{"formula": "TiZnHo2O6", "sg": "P21/c", "xc": "HSE", "remark": "4f levels left out", "calculated band gap [eV]": 4.81}
{"formula": "AlBaSiF", "sg": "P3m1", "xc": "r2SCAN+rVV10", "energy of formation [eV per atom]": -1.71}